{"formula": "missing O atom with N added, near the boundary of amorphous HfO2 on amorphous In3GaZn2O8", "case": "z = 0.5 Å into amorphous In3GaZn2O8, with z = 0 at interface 2", "xc": "HISS", "remark": "one site in one model; a metastable level in HSE06; the glass itself may hold the carrier; includes a wider rearrangement of the stack; the same calculation in HSE06 missed its lab check", "(+4/+3) charge transition level above the a-In3GaZn2O8 VBM [eV]": 2.36}
{"formula": "substitutional C on an O site with added H near the amorphous Al2O3/amorphous In3GaZn2O8 interface", "case": "z = 2.3 Å into amorphous In3GaZn2O8, with z = 0 at interface 1", "xc": "HSE06 hybrid DFT", "remark": "one site in one model; one charge is only metastable; the passivant doesn't stay bonded at the defect; includes a wider rearrangement of the stack; an unsure charge correction; its depth differs with its charge; this method missed its lab check", "(+5/+4) charge transition level above the a-In3GaZn2O8 VBM [eV]": 4.40}